a single Cu adatom on Ru(0001) with Au in a quarter of its top layer was studied in DFT-PBEsol (remark: the same calculation in r2SCAN+rVV10 missed its lab check on metal adatoms; the added element's arrangement is assumed), where its adsorption energy from the free atom (negative if bound) equals -3.521 eV.